Simulation summary

compound & symmetry & theory & result & measured \\
\hline
LuOBiS2 & P4/nmm & PBE+D3(BJ) & ρ 7.450 g/cc; avg. NN distance rNN 2.452 angstrom; a-axis length 3.860 angstrom; c 13.88 angstrom; average distance from the Lu site to its 4 nearest neighbors 2.220 angstrom & - \\
Hf2GeSiO8 & C2/m & DFT-PBE & ρ 7.507 g/cc; avg. NN distance rNN 1.886 angstrom; a-axis length 9.242 angstrom; b-axis length 6.048 angstrom; c 4.637 angstrom; conventional unit-cell parameter β 91.28 ° & - \\
Nb2TeC & Imm2 & DFT-PBEsol & ρ 8.406 g/cc; avg. NN distance rNN 2.418 angstrom; a-axis length 3.186 angstrom; b-axis length 3.311 angstrom; c 12.19 angstrom; average distance from the Te site to its 6 nearest neighbors 2.779 angstrom & - \\
TiCoZn2 & Fm-3m & DFT-PBEsol & ρ 7.745 g/cc; avg. NN distance rNN 2.548 angstrom; a-axis length 5.884 angstrom; average distance from the Co site to its 8 nearest neighbors 2.548 angstrom & - \\
ZrSi2N4 & Pm & DFT-PBE & ρ 3.884 g/cc; avg. NN distance rNN 1.801 angstrom; a-axis length 7.853 angstrom; b-axis length 3.086 angstrom; c 7.863 angstrom; conventional unit-cell parameter β 114.1 ° & - \\
ZrRuN & Pmn21 & DFT-PBE & ρ 8.446 g/cc; avg. NN distance rNN 2.128 angstrom; a-axis length 3.237 angstrom; b-axis length 4.987 angstrom; c 5.025 angstrom; average distance from the Ru site to its 3 nearest neighbors 2.084 angstrom & - \\
Na3SbAs2Cl2 & Fmm2 & DFT-PBEsol & ρ 3.620 g/cc; avg. NN distance rNN 2.761 angstrom; a-axis length 9.107 angstrom; b-axis length 11.98 angstrom; c 6.920 angstrom; average distance from the Cl site to its 6 nearest neighbors 2.911 angstrom & - \\
Ir & Fd-3m & DFT-PBE & ρ 20.43 g/cc; avg. NN distance rNN 2.696 angstrom; a-axis length 7.211 angstrom; d_min(Ir–any atom) 2.550 angstrom & Ir (Fm-3m): density = 22.4 g/cm³ (from specific gravity) \\
B6N5As & R32 & rVV10 & ρ 2.669 g/cc; avg. NN distance rNN 1.518 angstrom; a-axis length 4.632 angstrom; c 21.08 angstrom; average distance from the As site to its 3 nearest neighbors 1.820 angstrom & - \\
ReMoSe4 & P-6m2 & rev-vdW-DF2 & ρ 8.158 g/cc; avg. NN distance rNN 2.537 angstrom; a-axis length 3.306 angstrom; c 12.86 angstrom; average distance from the Re site to its 6 nearest neighbors 2.532 angstrom & - \\
MgGeO2 & P4mm & rev-vdW-DF2 & ρ 3.714 g/cc; avg. NN distance rNN 2.031 angstrom; a-axis length 3.840 angstrom; c 11.73 angstrom; average distance from the Ge site to its 4 nearest neighbors 2.142 angstrom & - \\
Mg3ZnTe4 & P-43m & DFT-r2SCAN & ρ 4.155 g/cc; avg. NN distance rNN 2.720 angstrom; a-axis length 6.377 angstrom; average distance from the Mg site to its 4 nearest neighbors 2.790 angstrom & - \\